## 3-atom Ni cluster on TiN(111) terminated by a complete O layer at the positions of the next N layer, most stable configuration found, no reaction with the surface
r²SCAN+rVV10 results
remark: this method missed its lab check; rests on an intact structure that is metastable against reacting with the surface; an idealized termination
E$_{detach}$ (one atom to an isolated adatom): 1.46 eV

## ClF3 adsorbed on β-Si3N4(0001) with 6.0 NH2 and 6.0 NH per nm², coverage 0.67 per nm², intact
ωB97M-V//r²SCAN+rVV10 results
remark: not checked against measurements; at best metastable, as a reacted form is lower in r2SCAN+rVV10
E$_{slab}$+ads − E$_{slab}$ − E$_{ads}$,free: -0.77 eV

## first transition state of the Si-N bond-breaking wet-etch reaction between aqueous HF and Si(NH$_{2}$)F$_{2}$-NHSiH$_{3}$ (SiN_x cluster model), 3 further explicit waters, etchant at 1 mol/L, associative path; at this point: Si-F forms and 4 H transfers
ωB97M-V/SMD//B3LYP-D4 results
Si-N WBO (bond to leaving group): 0.81
IAO partial charge of the central Si: 1.94 e
IAO-derived partial atomic charge on the N being displaced: -1.20 e
forming-bond Si–F Wiberg index: 0.14

## alpha-GaN, $\mathrm{V_{Ga}}$ defect, lowest-energy configuration for each charge state
DFT (r2SCAN) results
remark: the spin is unsure; not checked against measurements
lowest principal elastic dipole moment at charge 0 (positive sign: defect expands the lattice): 3.1 eV
middle principal value of the elastic dipole tensor P$_{ij}$ at q = 0 (positive = expands the crystal): 3.1 eV
P$_{1}$ in the 0 charge state (elastic dipole principal values ordered P$_{1}$ ≥ P$_{2}$ ≥ P$_{3}$, positive for dilatation of the crystal): 3.2 eV

## pristine Ru(0001), reaction [C2H5O]* + Hf(MeCp)2Me(OMe) → Me* + [C2H5O]Hf(MeCp)2(OMe) (Hf(MeCp)2Me(OMe) = methoxo(methyl)bis(methylcyclopentadienyl)hafnium) at a full inhibitor layer of ethanol (bound by EtOH → C2H5O* + ½ H2; 5.7 per nm²), surface cell area 1.57 nm², p = 10 Pa
transition-state theory on optB88-vdW//r²SCAN+rVV10 results
remark: not checked against measurements; an unconfirmed saddle; the separated products may be too high; with estimated vibrations
lg(r$_{net}$ / s⁻¹) per site, competing pathways excluded, T = 150 °C: -19.4
lg(r$_{net}$ / s⁻¹) per site, competing pathways excluded, T = 250 °C: -16.6
lg(r$_{net}$ / s⁻¹) per site, competing pathways excluded, T = 350 °C: -14.6

## antipolar orthorhombic (Pbca) HfO2 with La on 6.25% of the cation sites and compensating vacancies on 1.56% of the O sites, with the dopants filling adjacent cation planes in turn, normal to the polar phase's c axis, Hf$_{30}$La$_{2}$O$_{63}$ cell at its equilibrium lattice parameters
r²SCAN+rVV10 results
crystal volume per cation-sublattice site: 33.49 Å³

## an As dangling bond (backed by two Ga) near the interface of Al2O3 on As-terminated GaAs(001), 0.7 Å into the GaAs from interface 1, the upper As-terminated (001) face of GaAs against Al2O3
HISS results
remark: one site in one model; the same calculation in HSE06 failed its lab check on Si and SiC
ε(+1/-1) − E$_{VBM}$, GaAs: 1.03 eV

## α-GeSe (space group Pnma), Cu on Ge's site
hybrid DFT (HSE06) results
remark: this method missed its lab check
highest thermodynamically stable charge state: 0.00 e
lowest stable defect charge state: -1 e

## amorphous In-Ga-Zn oxide (In:Ga:Zn = 1:1:2), O atom (neighbours Ga at 1.82 Å (which has 4 O), Zn at 1.94 Å (4 O), In at 2.10 Å (5 O)), defect-free, quenched sample 2, 1 eV broadening, energy scale calibrated to ZnO's measured peak
r²SCAN with half a core hole results
remark: not checked against measurements; a learned potential made the glass
O K-edge absorption cross section at the 1st of 2 peaks: 1.13 Mb
absolute height of the 2nd of 2 peaks in the oxygen K-edge absorption spectrum: 0.74 Mb

## pristine Cu(111), (diethylamino)trimethylsilane adsorbed, surface cell area 0.88 nm², p = 10 Pa
transition-state theory on optB88-vdW//r²SCAN+rVV10 results
remark: not checked against measurements
log10 of the equilibrium fractional coverage of the molecular (non-dissociated) precursor state at 250 °C, ignoring its reactions: -5.4

## ferroelectric LiNbO3 (space group R3c), interstitial Cl, with the pure elements as reservoirs
r²SCAN with HSE06 band edges results
remark: a lower state may be missing; the guest may have taken a host atom's site; not checked against measurements
E$_{form}$ (E$_{F}$ at midgap): 3.68 eV
ground-state defect charge for E$_{F}$ − E$_{V}$ = E$_{g}$/2: 1 e

## gaseous MnOBr⁺, rearranged, cation of: bromooxomanganese
ωB97M-V//ωB97X-D3(BJ) results
lowest-energy spin multiplicity: 6

## rock-salt MgO with 1 Be for Mg in 16 formula units, (001) film at -2% biaxial strain, space group Cm, pseudocubic axes a ≤ b
DFT (PBEsol) results
remark: the same calculation in PBEsol on the r2SCAN+rVV10 structure missed its lab check
clamped-ion permittivity ε$_{∞}$,a: 3.15
bb component of the electronic dielectric tensor: 3.15
electronic (ion-clamped) permittivity along c: 3.22

## isolated system of one neutral technetium atom and one neutral antimony atom, most stable electronic state found, E = 0 for the dissociated atoms
scalar-relativistic Hartree-Fock results
remark: not checked against measurements
interatomic potential energy U(r) at r = 2.4 Å: 0.534 eV

## interstitial O in a stack of monoclinic HfO2(001) between TaN(001) electrodes, 2.0 Å from the electrode's outer plane at interface 2, 7.5×10¹³ per cm²
DFT (r2SCAN) results
remark: one site in one model
minimum bond length at the O atom (O–Hf bond): 1.97 Å

## a free-standing (110) film of 8 cation layers cut from monoclinic (P21/c) HfO2, with 4 H2O taken up on each face per 38 Å² cell
r²SCAN+rVV10 results
remark: not checked against measurements
effective coordination number (ECN) in cation layer 1 from the surface, top and bottom averaged: 6.7
effective coordination number (ECN) in cation layer 2 from the surface, top and bottom averaged: 6.8
effective coordination number (ECN) in cation layer 3 from the surface, top and bottom averaged: 6.7
effective coordination number (ECN) in cation layer 4 from the surface, top and bottom averaged: 6.8